Computed values

Q: What does HSE06-D3(BJ)//r2SCAN+rVV10 with a CCSD(T) cluster correction give for the etch step (*O)SiF3 + FNO(g) → *ONO + SiF4(g) (FNO breaking the last Si-O back bond; once the site has reacted with 2 HF) on amorphous SiO₂ with an areal fluorine density of 4.1 atoms/nm² (at the silicon atom originally bound to fluorine at 1.56, 1.57 and 1.57 Å and to oxygen at 1.60 Å, with the 1.60 Å bond being cleaved, 1.45 nm² slab model) (remark: r2SCAN+rVV10 missed its lab check on barriers; a lower path may exist; one patch of a glass that a learned potential made; one site of one small amorphous model; the surface is metastable, as it has a lower form)?
A: The activation barrier (from the adsorbed state) is 0.62 eV, the transition-state energy (relative to the separated reactants) is 0.26 eV and the reverse barrier (from the adsorbed products) is 0.16 eV.

Task: estimate the rev-vdW-DF2//r2SCAN+rVV10 result for the reaction O-GaCl2* + H2O → O-GaCl(OH)* + HCl (co-reactant's ligand exchange; following O-H* + GaCl3 → O-GaCl2* + HCl; the grafted Ga is bonded to one O and one OH of the surface) on hydroxylated rutile SnO2(110), with 4.7 terminal OH and 4.7 bridging OH per nm² (1.29 nm² cell) (remark: r2SCAN+rVV10 missed its lab check on barriers; sensitive to the slab's thickness).
Answer: activation barrier (from the adsorbed state) 0.91 eV, transition-state energy (relative to the separated reactants) 0.19 eV, reverse barrier (from the adsorbed products) 0.06 eV and overall barrier (largest rise from any state to a later one, desorption included) 1.10 eV

Task: estimate the HSE06-D3(BJ)//r2SCAN+rVV10 result for the etch step (*N)2(*NH)SiF + HF(g) → (*N)2SiF2···*NH2 (HF adding across the Si-N back bond (to *NH); biaxially strained by -2%) on β-Si3N4(0001) with 6.0 NH2 and 6.0 NH per nm² (1.44 nm² cell) (remark: r2SCAN+rVV10 missed its lab check on barriers; a lower path may exist).
Answer: activation barrier (from the adsorbed state) 1.57 eV

Task: estimate the RPBE//r2SCAN+rVV10 result for the etch step (*NH)2(*O)SiF + HF(g) + HF(g) → (*NH)(*O)SiF2 + *NH2 + HF(g) (HF breaking the Si-N back bond, with a second HF as the proton's relay) on amorphous Si2N2O with 1.7 NH2, 3.4 OH and 3.4 NH per nm² (at the Si that starts bonded to F at 1.59, O at 1.64, N at 1.69 and N at 1.71 Å, whose 1.71 Å bond breaks, 1.18 nm² cell) (remark: r2SCAN+rVV10 missed its lab check on barriers; a higher saddle may lie on the way; a proton is already shared or passed in the adsorbed state; its edge-sharing tetrahedra may be unusually reactive; one patch of a glass that a learned potential made; one site of one small amorphous model; the saddle covers only a later part of the step; the saddle covers only part of the step; the surface is metastable, as it has a lower form).
Answer: activation barrier (from the adsorbed state) 0.93 eV

Q: What does r2SCAN+rVV10 give for the reaction PHC(CH3)3* → PH* + H* + CH2C(CH3)2(g) (β-hydride elimination; the group's β H atom goes to a surface Sb atom that is three or more bonds from its site) at two bonded surface atoms (Ga-PHC(CH3)3 and Sb-H) on otherwise clean GaSb(110) surface (slab model with a 1.58 nm² lateral cell) (remark: not checked against measurements; a lower path may exist)?
A: The activation barrier (from the start of the path) is 2.90 eV, the reverse barrier (from the adsorbed products) is 0.12 eV and the overall barrier (largest rise from any state to a later one, desorption included) is 3.11 eV.

Task: estimate the HSE06-D3(BJ)//r2SCAN+rVV10 result for the reaction AsH2C(CH3)3(g) + CH3* → AsHC(CH3)3* + CH4(g) (exchange with a surface group; the molecule's H atom bonds to the surface group's C atom, and the rest of the molecule stays on the surface) at a surface Ga atom on otherwise clean GaP(110) (with H bonded to a neighboring P, cell area 1.25 nm²) (remark: not checked against measurements).
Answer: activation barrier (from the adsorbed state) 1.75 eV, transition-state energy (relative to the separated reactants) 0.48 eV and reverse barrier (from the adsorbed products) 1.55 eV

Task: estimate the RPBE//r2SCAN+rVV10 result for the ligand transfer F* + SiI4 → I* + SiFI3, which hands I to a top Hf atom (originally bonded to 6 F) on HfF₄(100) (periodic surface cell, 1.52 nm² in area) (remark: r2SCAN+rVV10 missed its lab check on barriers).
Answer: activation barrier (from the adsorbed state) 1.47 eV, transition-state energy (relative to the separated reactants) 1.97 eV and reverse barrier (from the adsorbed products) 1.11 eV

Task: estimate the r2SCAN+rVV10 result for the reaction N2H4 → NHNH2* + H* (dissociative adsorption) on clean monoclinic ZrO₂(-111) (simulation box cross-sectional area: 1.33 nm2) (remark: this method missed its lab check on barriers; a higher saddle may lie on the way).
Answer: activation barrier (from the adsorbed state) 1.02 eV, transition-state energy (relative to the separated reactants) -0.93 eV and reverse barrier 0.19 eV

Q: What does HSE06-D3(BJ)//r2SCAN+rVV10 with a ωB97M-V cluster correction give for the etch step (*Si)GeBr3 + Br(g) → *Si• + GeBr4(g) (Br• breaking the last Ge-Si back bond, from the Ge side) on Si(111) covered by 1 ML H (one per top Si atom) (periodic surface cell, 1.15 nm² in area) (remark: r2SCAN+rVV10 missed its lab check on barriers; a barrierless path may exist; its electronic state is in doubt; semilocal DFT tends to lower or remove radicals' barriers)?
A: The activation barrier (from the adsorbed state) is 0.74 eV, the reverse barrier (from the adsorbed products) is 1.15 eV and the overall barrier (largest rise from any state to a later one, desorption included) is 0.74 eV.

Q: What does rev-vdW-DF2//r2SCAN+rVV10 give for the reaction GaCl3(g) → GaCl2* + Cl* (dissociative adsorption; GaCl2 goes to the P atom and Cl to the In atom) at two bonded surface atoms (bare In and bare P) on bare InP(111)A(2×2) slab (slab model with a 1.80 nm² lateral cell) (remark: r2SCAN+rVV10 missed its lab check on barriers)?
A: The activation barrier (from the adsorbed state) is 0.11 eV and the transition-state energy (relative to the separated reactants) is -1.76 eV.

Q: What does RPBE//r2SCAN+rVV10 give for the etch step (*As)2(*AsBr)GaBr → the surface without it + GaBr(g) (GaBr leaving; once the site has reacted with 1 Br2) on adsorbate-free GaAs(110) (simulation box with 1.35 nm² in-plane area) (remark: not checked against measurements; a spin crossing wasn't calculated; a structure isn't fully relaxed; it's only for a move to another site; the saddle may be that of another motion)?
A: The activation barrier is 1.95 eV and the reverse barrier (from the adsorbed products) is 1.11 eV.

Q: What does r2SCAN+rVV10 give for the etch step H(g) → H (on its neighbour Si), with the surface's Ge-Si parted (the first reaction of H• near the Ge-Si back bond of (*Si)2GeF2; once the site has reacted with 1 F2) on Si0.5Ge0.5(100)-(2×1), with one F on each dimer atom (near the site: one Si atom starts bonded to Si at 2.35, Ge at 2.39, Ge at 2.39, Ge at 2.40 Å, 1.22 nm² cell) (remark: this method missed its lab check on barriers; another bond may react more easily; no saddle was found; one random arrangement of the alloy; semilocal DFT tends to lower or remove radicals' barriers)?
A: The activation barrier (from the start of the path) is 0.00 eV.

Task: estimate the rev-vdW-DF2//r2SCAN+rVV10 result for the etch step CCl4(g) → CCl3 (on 1 Ru) + Cl (on 1 Ru), where the CCl3 is held only through its Cl, with no bond from its C to the surface (CCl4 breaking its C-Cl bond) on adsorbate-free RuO₂(110) (periodic surface cell, 1.18 nm² in area) (remark: not checked against measurements; its electronic state is in doubt; r2SCAN+rVV10's magnetism here may be an artefact).
Answer: activation barrier (from the adsorbed state) 0.28 eV, transition-state energy (relative to the separated reactants) -0.82 eV and overall barrier (largest rise from any state to a later one) 0.34 eV

Q: What does HSE06-D3(BJ)//r2SCAN+rVV10 give for the reaction NH2(g) + H* → NH3(g) (abstraction by a radical) at a surface N atom on AlN(000-1) under H coverage (one top atom in four left bare, the rest capped with H, 1.00 nm² cell) (remark: r2SCAN+rVV10 missed its lab check on barriers; the barrier may be largely the molecule's release from another site)?
A: The activation barrier (from the adsorbed state) is 0.50 eV, the transition-state energy (relative to the separated reactants) is 0.02 eV and the reverse barrier (from the adsorbed products) is 0.48 eV.

Task: estimate the r2SCAN+rVV10 result for the reaction Si-O + NH3 → Si-NH2 + H-O of one molecule with one Si-O bond in TiSi₂O₆ in non-crystalline form (at the bond with the most stable TS found) (remark: barely checked against measurements; a learned potential made the glass; probably about 0.2 eV too low, to judge by coupled cluster on molecules; the search is unsure in glasses with a metal; includes the molecule's move from another atom, where it may react more easily).
Answer: activation barrier (from the molecule's lowest state beside the bond) 1.03 eV

Task: estimate the r2SCAN on r2SCAN+rVV10 geometries result for the reaction Y-O + NH3 → Y-NH2 + H-O of one molecule with one Y-O bond in Y₂O₃ in non-crystalline form (at one representative 2.21 Å Y–O bond, attacked Y coordinated by 6 O, leaving O by 4 Y at 94°, 106° and 132° to that bond) (remark: barely checked against measurements; a learned potential made the glass; other bonds change too; probably about 0.2 eV too low, to judge by coupled cluster on molecules; the search is unsure in glasses with a metal; the highest of 2 saddles; includes the molecule's move from another atom, where it may react more easily; the attacked bond doesn't fully break).
Answer: activation barrier (from the molecule's lowest state beside the bond) 1.07 eV

Task: estimate the HSE06-D3(BJ)//r2SCAN+rVV10 result for the reaction I* + H* → HI(g) (recombinative desorption) at facing atoms of two dimer rows (Ge-I and Sn-H) on otherwise H-covered Ge(001) with a (2×1) reconstruction (slab model with a 2.56 nm² lateral cell) (remark: r2SCAN+rVV10 missed its lab check on barriers; a spin crossing wasn't calculated; its electronic state is in doubt; no saddle was found).
Answer: activation barrier 2.53 eV and overall barrier (largest rise from any state to a later one, desorption included) 2.53 eV

Task: estimate the r2SCAN+rVV10 result for the ligand transfer F* + AlH(CH3)2 → H* + AlF(CH3)2, which hands H to a top Al atom (originally bonded to 2 O and 2 F) on fluorinated alpha-Al₂O₃(0001), 10.2 F/nm² (periodic surface cell, 1.37 nm² in area) (remark: this method missed its lab check on barriers; a higher saddle may lie on the way; a lower path may exist; the saddle may be that of another motion; the starting site has a lower form).
Answer: activation barrier (from the adsorbed state) 0.23 eV, transition-state energy (relative to the separated reactants) -1.60 eV, reverse barrier (from the adsorbed products) 0.61 eV and overall barrier (largest rise from any state to a later one, desorption included) 1.98 eV

Q: What does RPBE//r2SCAN+rVV10 give for the etch step *NH + HF(g) → F (on 1 Ga) + *NH-H (HF splitting its H-F bond) on GaN(10-10) surface with one OH on every surface Ga atom and one H on every surface N atom (simulation box with 0.99 nm² in-plane area) (remark: not checked against measurements)?
A: The activation barrier (from the adsorbed state) is 2.03 eV, the transition-state energy (relative to the separated reactants) is 1.60 eV and the reverse barrier is 0.24 eV.

Task: estimate the r2SCAN on r2SCAN+rVV10 geometries result for the reaction Hf-O + H2 → Hf-H + H-O of one molecule with one Hf-O bond in Hf₂Si₂O₅N₂ in non-crystalline form (for a single Hf–O bond of 2.33 Å chosen as representative, the attacked Hf having 5 O and 2 N nearest neighbours and the leaving O having 1 Si and 2 Hf, at 87° and 108° to the bond) (remark: barely checked against measurements; a learned potential made the glass; probably about 0.2 eV too low, to judge by coupled cluster on molecules; the search is unsure in glasses with a metal; includes the molecule's move from another atom, where it may react more easily; the attacked bond doesn't fully break).
Answer: activation barrier (from the molecule's lowest state beside the bond) 1.39 eV

Task: estimate the r2SCAN+rVV10 result for the reaction O-H* + Ta(NtBu)(NEt2)3 → O-Ta(NtBu)(NEt2)2* + HNEt2 (first ligand exchange) on amorphous Ta₂O₅ with a surface OH concentration of 4.7 per nm² (slab model with a 1.27 nm² lateral cell) (remark: this method missed its lab check on barriers; no saddle was found; one patch of a glass that a learned potential made; the barrier from the intact adsorbed state is unknown).
Answer: activation barrier (from the start of the path) 0.00 eV and overall barrier (largest rise from any state to a later one, desorption included) 0.82 eV

Q: What does RPBE//r2SCAN+rVV10 give for the reaction WF6 → WF5* + F* (dissociative adsorption) on bare Rh(111) (0.99 nm² cell) (remark: r2SCAN+rVV10 missed its lab check on barriers; its electronic state is in doubt; r2SCAN+rVV10's magnetism here may be an artefact; the saddle covers only part of the step; the saddle may be that of another motion)?
A: The activation barrier (from the adsorbed state) is 0.26 eV, the transition-state energy (relative to the separated reactants) is 1.70 eV, the reverse barrier is 0.06 eV and the overall barrier (largest rise from any state to a later one) is 1.70 eV.

Q: What does HSE06-D3(BJ)//r2SCAN+rVV10 give for the etch step CCl4(g) → CCl3 (on 1 Si) + Cl (on 1 Si), where the CCl3 is held only through its Cl, with no bond from its C to the surface (CCl4 breaking its C-Cl bond) on bare 4H-SiC(11-20) (periodic surface cell, 1.07 nm² in area) (remark: not checked against measurements)?
A: The activation barrier (from the adsorbed state) is 0.24 eV, the transition-state energy (relative to the separated reactants) is -0.69 eV and the overall barrier (largest rise from any state to a later one) is 0.24 eV.

Task: estimate the r2SCAN+rVV10 result for the reaction O-H* + MoO2Cl2 → O-MoO2Cl* + HCl (first ligand exchange) on hydroxylated monoclinic HfO₂ (-111) with terminal OH, bridging OH and H₂O densities of 2.3, 2.3 and 2.3 nm⁻² respectively (simulation box cross-sectional area: 1.31 nm2) (remark: this method missed its lab check on barriers; other bonds change too; the saddle covers only part of the step).
Answer: activation barrier (from the adsorbed state) 0.72 eV, transition-state energy (relative to the separated reactants) -1.60 eV, reverse barrier (from an intermediate) 0.83 eV and overall barrier (largest rise from any state to a later one, desorption included) 1.05 eV

Q: What does rev-vdW-DF2//r2SCAN+rVV10 give for the reaction H* + H* → H2(g) (recombinative desorption) at two bonded surface atoms (Ga-H and N-H) on otherwise clean GaAs(110) surface (slab model with a 1.35 nm² lateral cell) (remark: r2SCAN+rVV10 missed its lab check on barriers)?
A: The activation barrier is 1.89 eV and the reverse barrier (from the adsorbed products) is 0.93 eV.

Task: estimate the ωB97M-V//r2SCAN+rVV10 result for the ligand transfer O* + POCl3 → O-POCl2* + Cl*, which hands Cl to a top In atom (originally bonded to 5 O) on clean bixbyite In₂O₃(111) (periodic surface cell, 1.78 nm² in area) (remark: not checked against measurements; the ligand ends on another atom).
Answer: activation barrier (from the start of the path) 0.35 eV, transition-state energy (relative to the separated reactants) -0.81 eV, reverse barrier 2.51 eV and overall barrier (largest rise from any state to a later one) 0.35 eV

Q: What does HSE06-D3(BJ)//r2SCAN+rVV10 give for the etch step (*As)2(*AsH)InF → the surface without it + InF(g) (InF leaving; once the site has reacted with 1 HF) on adsorbate-free InAs(110) (periodic surface cell, 1.57 nm² in area) (remark: not checked against measurements; it's only for a move to another site; the saddle may be that of another motion)?
A: The activation barrier is 2.42 eV, the reverse barrier (from the adsorbed products) is 0.82 eV and the overall barrier (largest rise from any state to a later one, desorption included) is 2.70 eV.

Task: estimate the HSE06-D3(BJ)//r2SCAN+rVV10 result for the reaction O-H* + SiH2Cl2 → O-SiH2Cl* + HCl (first ligand exchange) on Ge(100)-(2×1):OH,H with one OH and one H per dimer and the OH groups aligned along one side of the row (slab model with a 1.28 nm² lateral cell) (remark: r2SCAN+rVV10 missed its lab check on barriers).
Answer: activation barrier (from the adsorbed state) 0.23 eV, transition-state energy (relative to the separated reactants) -0.37 eV, reverse barrier (from the adsorbed products) 0.46 eV and overall barrier (largest rise from any state to a later one, desorption included) 0.47 eV

Q: What does rev-vdW-DF2//r2SCAN+rVV10 give for the reaction SiH4(g) + H* → SiH3* + H2(g) (exchange with a surface group; the molecule's H atom bonds to the surface group's H atom, and the rest of the molecule stays on the surface) at a surface P atom on H-passivated In₀.₅Ga₀.₅P(001) with a 2×2 reconstruction (one H per dimer, 1.28 nm² cell) (remark: not checked against measurements; one random arrangement of the alloy)?
A: The activation barrier (from the adsorbed state) is 1.32 eV, the transition-state energy (relative to the separated reactants) is 1.06 eV and the overall barrier (largest rise from any state to a later one, desorption included) is 1.32 eV.

Q: What does HSE06-D3(BJ)//r2SCAN+rVV10 give for the reaction F* + H* → HF(g) (recombinative desorption) at the two atoms of one dimer (C-F and C-H) on diamond(001)-2×1 with H on all other surface sites (slab model with a 1.01 nm² lateral cell) (remark: r2SCAN+rVV10 missed its lab check on barriers)?
A: The activation barrier is 3.58 eV and the reverse barrier (from the adsorbed products) is 0.85 eV.

Task: estimate the r2SCAN+rVV10 result for the reaction N2H4 → NHNH2* + H* (dissociative adsorption) on bare Ti(0001) (1.19 nm² cell) (remark: this method missed its lab check on barriers; may bind too weakly, as it quenches the slab's magnetism in r2SCAN+rVV10; r2SCAN+rVV10's magnetism here may be an artefact).
Answer: activation barrier (from the adsorbed state) 0.19 eV

Task: estimate the rev-vdW-DF2//r2SCAN+rVV10 result for the ligand transfer F* + Al(NMe2)3 → NMe2* + AlF(NMe2)2, which hands NMe2 to the added Al atom (originally bonded to 5 F) on alpha-AlF₃ (01-12) slab with one surplus AlF₃ formula unit on the surface (periodic surface cell, 1.92 nm² in area) (remark: r2SCAN+rVV10 missed its lab check on barriers; a lower path may exist; no saddle was found; the barrier may be largely the molecule's release from another site; the product has a lower form).
Answer: activation barrier (from the adsorbed state) 2.42 eV